formula & space group & case & functional & result \\
\hline
HfZr$_{2}$Cu & No. 123 & - & HSE12s & density of states within about 0.4 eV of the Fermi level 0.743 states/eV per atom \\
Mn3ZnC & Pm-3m & P substituting for C, 25% P & hybrid DFT (HSE06) & density of states within about 0.4 eV of the Fermi level 0.215 states/eV per atom; spin polarisation near the Fermi level -10.84 %; net spin moment of the cell 45.28 μB; largest spin moment on one atom 3.843 μB \\
Ba$_{2}$LaIrO$_{6}$ & No. 148 & nitrogen-for-oxygen substitution, 1 in 18 & DFT (r2SCAN) & density of states within about 0.4 eV of the Fermi level 0.319 states/eV per atom; spin polarisation near the Fermi level -39.18 %; net spin moment of the cell 5.553 μB; largest spin moment on one atom 1.065 μB \\
La$_{2}$PdAs$_{2}$ & No. 194 & neutral lanthanum antisite on the palladium site, 30-atom cell & DFT (r2SCAN) & density of states within about 0.4 eV of the Fermi level 0.326 states/eV per atom \\
V$_{3}$Mo$_{4}$ & No. 148 & rhenium-for-molybdenum substitution (next to 2 Mo and 6 V), 1 in 16 & hybrid DFT (HSE06) & density of states within about 0.4 eV of the Fermi level 0.525 states/eV per atom \\
ZrCu$_{9}$In$_{2}$ & No. 166 & neutral indium vacancy, 36-atom cell & hybrid DFT (HSE06) & density of states within about 0.4 eV of the Fermi level 0.349 states/eV per atom \\
Y2Fe2CSi2 & C2/m & neutral Y-on-Fe antisite, 28-atom cell & DFT (PBEsol) & density of states within about 0.4 eV of the Fermi level 0.557 states/eV per atom \\
Hf5MoN6 & P-6m2 & neutral Hf vacancy (site 3 of 3), 48-atom cell & BEEF-vdW & density of states within about 0.4 eV of the Fermi level 0.361 states/eV per atom \\